crystal, space group, system, theory, result
HfZrSi3Ge, #8, on the lattice of HfTiSi3Ge, r2SCAN, average nearest-neighbor distance 2.532 Å; ⟨d⟩ from the Zr site to its 10 NNs 2.756 Å
pyrochlore cadmium pyroniobate, -, -, PBEsol, E_f -2.19 eV per atom
Ta3NbO10, #6, -, HSE06, calculated bandgap energy 3.50 eV
Cu2ZnSnO4, #164, -2.4% biaxial strain in the (0001) plane, PBEsol, a 3.169 Å; length of lattice vector c 11.63 Å; mass per unit volume 6.155 g cm⁻³; average nearest-neighbor distance 1.885 Å; shortest O–neighbor distance in the first coordination shell 1.766 Å; longest O bond length in the first coordination shell 1.882 Å